Within r²SCAN, Rb₂CoNi₂S₄ (Fmmm) is found to have a lattice constant a of 5.858 Å, a lattice parameter b of 9.853 Å and a unit-cell edge length c of 13.94 Å. A neutral Zn vacancy in NiAu2Zn (P4/mmm) (32-atom cell, from the pure elements) was studied in N12 (remark: doubtful: it includes the strain energy of another functional's geometry), where its formation enthalpy equals 1.57 eV. Within HSE, Fe at the Cr position in CrPd₃Au₂ (P2/m) (1/4 substitution) is found to have a density of electronic states g(E) within roughly 0.4 eV on either side of the Fermi level of 0.321 states/eV per atom, a spin polarization near the Fermi level of -18.63 %, a total spin moment m_s of the cell of 0.157 μ_B and a largest local magnetic moment (spin contribution) of 3.729 μ_B. Within r2SCAN+rVV10, H substituting for O (site 3 of 3) in Ta2Cr2O11 (R-3m) (1 in 22) is found to have a total spin moment m_s of the cell of 1 μ_B. A neutral Ta antisite on the Mo site (site 2 of 2) in Ta₂Mo₂S₇Te (P3m1) (36 atoms per supercell, pure elements as reference) was studied in vdW-DF2 (remark: doubtful: it includes the strain energy of another functional's geometry), where its formation enthalpy equals -0.44 eV. Sc₂CrH₆ (Fm3̄m) was studied in r2SCAN+SOC, where its calculated widest band gap in the vicinity of the Fermi level equals 0.757 eV and its calculated HOMO-LUMO gap equals 0.757 eV. The (010) facet of aluminum orthoniobate (AlNbO₄) (P2₁2₁2) (slab thickness = 9.9 Å) was studied in HSEsol, where its calculated smallest valence-to-conduction band gap at the same k-point equals 3.905 eV. Within mTASK, Mo4BSi (P4/mcc) is found to have a density of electronic states g(E) within roughly 0.4 eV on either side of the Fermi level of 0.623 states/eV per atom. Within r2SCAN+rVV10, a neutral Ta-on-Al antisite in TaFe2Al (P4/mmm) (32-atom cell) (remark: doubtful: the moment doesn't fit the electron count, so bands are partly filled on this k-mesh) is found to have a calculated HOMO-LUMO gap of 0.000 eV. Se at the Zn position in gahnite (zinc aluminate) (1/4 substitution) was studied in HSE, where its energy of substitution equals 6.26 eV. Within LDA, P at the O position (site 2 of 4) in Ga₂GeO₅ (Pnnm) (1/20 substitution) is found to have a total spin moment m_s of the cell of 1 μ_B and a largest local magnetic moment (spin contribution) of 0.720 μ_B. In at the Nb position in niobium hemicarbide (Nb₂C) (P3̄m1) (1/18 substitution) was studied in GGA-PBEsol, where its density of electronic states g(E) within roughly 0.4 eV on either side of the Fermi level equals 0.486 states/eV per atom. Within r2SCAN+SOC, a neutral Nb antisite on the Rh site in Nb₃Rh (Fm3̄m) (Nb-rich limit, 32-atom supercell) (remark: doubtful: it includes the strain energy of another functional's geometry) is found to have a formation enthalpy of -0.43 eV. Within BEEF-vdW, Se at the Bi position (14-fold site) in Sr₈Bi₄OF₂ (I4/mmm) (1/8 substitution) (remark: doubtful: it includes the strain energy of another functional's geometry) is found to have an energy of substitution of -0.77 eV. NbMn₂ (101̄0) (P6₃/mmc) (slab thickness = 8.2 Å) was studied in r²SCAN (remark: doubtful: it includes the strain energy of another functional's geometry), where its surface energy γ equals 3.16 J/m². NbPd₈ (100) (I4/mmm) (slab thickness = 16.5 Å) was studied in rev-vdW-DF2 (remark: doubtful: it includes the strain energy of another functional's geometry), where its surface energy γ equals 2.12 J/m². Within r²SCAN, a neutral C interstitial in Pt₆AuIn (P4/mmm) (32-atom supercell) is found to have a density of electronic states g(E) within roughly 0.4 eV on either side of the Fermi level of 0.761 states/eV per atom. CaPtAl₄ (110) (Cmcm) (slab thickness = 8.1 Å) was studied in r²SCAN, where its nearest-neighbor distance averaged over all atoms equals 2.610 Å, its separation of the film's two opposite outermost atomic planes equals 7.076 Å and its min. internuclear distance equals 2.431 Å. Within GGA-PBEsol, a (001) slab of LaRuIn₄ (~15 Å thick, indexed on the ordered crystal's axes) (remark: doubtful: the average over energy may be far from the value at the Fermi level itself, and can even change the other way) is found to have a density of electronic states g(E) within roughly 0.2 eV on either side of the Fermi level of 0.530 states/eV per atom. Within r²SCAN, Cd substituting for Ag in Ti3Ag (P4/nmm) (1 in 8) is found to have a lattice constant a of 2.906 Å, a unit-cell edge length c of 16.42 Å, an average bond length at the dopant site (12 nearest neighbors) of 2.936 Å and a change in average atomic volume of 0.535 %. Within GGA-PBEsol, Pt substituting for Cu in UCu2As2 (P-3m1) (1 in 12) is found to have a lattice constant a of 4.015 Å, a unit-cell edge length c of 6.451 Å, an average bond length at the dopant site (4 nearest neighbors) of 2.499 Å and a change in average atomic volume of 0.372 %. Zn₂Ge₂TeSe (Pm) was studied in WC, where its cell volume per atom equals 20.6 Å3/atom. Within GGA-PBEsol, Pd₄Ag₃Ga (I4/mmm) is found to have a formation energy of -0.25 eV per atom. Measurements on BaSnO3 (Pm-3m) find a band gap of 2.99 eV (cubic perovskite, single crystal, 297 K, indirect, optical transmission). Within mTASK, cubic barium metastannate is found to have a calculated widest band gap in the vicinity of the Fermi level of 2.445 eV and a calculated HOMO-LUMO gap of 2.445 eV. MgCu₃Zn₂ (P6₃/mmc) was studied in r²SCAN, where its lattice constant a equals 4.156 Å, its unit-cell edge length c equals 10.91 Å, its theoretical density equals 7.036 g/cm3, its nearest-neighbor distance averaged over all atoms equals 2.513 Å and its min. internuclear distance equals 2.439 Å. LiBa₂AlS₄ (P2₁/m) was studied in PET-OMat-S (machine-learned potential), where its Voigt–Reuss–Hill shear modulus equals 20.33 GPa, its VRH Young's modulus equals 52.55 GPa, its Voigt-Reuss-Hill Poisson ratio ν_VRH equals 0.292, its v_L (polycrystal) equals 4.404 km/s, its v_t (polycrystal) equals 2.385 km/s and its Debye temperature from elastic constants equals 269.7 K. Sb at the Si position (site 3 of 3) in Co₂Ni₃Si₁₀ (I4/mmm) (dopant: Sb, 5%) was studied in rVV10, where its density of electronic states g(E) within roughly 0.4 eV on either side of the Fermi level equals 0.215 states/eV per atom. Within HSE03, Fe₄SeS₅ (C2) (remark: doubtful: it includes the strain energy of another functional's geometry) is found to have an excess enthalpy over a mechanical mixture of R3̄c Fe₂Se₃ and R3̄c Fe₂S₃ of 9.714 meV per atom. Within GGA-PBEsol, RhCo (112̄0) (P3̄m1) (slab thickness = 7.8 Å) is found to have a WF of 4.52 eV. Within r²SCAN, a (001) film of Ra2AuO3 (about 13 Å thick (on the ordered crystal's own axes)) is found to have a WF of 1.25 eV. CrWN₂ (Cm) was studied in r²SCAN, where its density of electronic states g(E) within roughly 0.4 eV on either side of the Fermi level equals 0.357 states/eV per atom and its largest local magnetic moment (spin contribution) equals 2.909 μ_B. Cu3AsSe4 (I-42m) was studied in SG4, where its density of electronic states g(E) within roughly 0.4 eV on either side of the Fermi level equals 0.387 states/eV per atom.